Calculated properties

Compound & Case & Functional & Remark & C_Q (e²qQ/h) of ⁷¹Ga [MHz] \\
\hline
a-InGaZnO4 (cooling rate 3 K/ps) & Ga atom (bonded to 4 O; 2.93 Å from the defect) at interstitial H (charge -1; as H on metal; nearest metals Zn at 1.6 Å, Ga at 2.0 Å, Zn at 2.2 Å, Zn at 2.8 Å and Ga at 2.9 Å) & LAK on r²SCAN geometries & such values missed their lab check; a learned potential made the glass; usually not the lowest form at this charge & -13.6 \\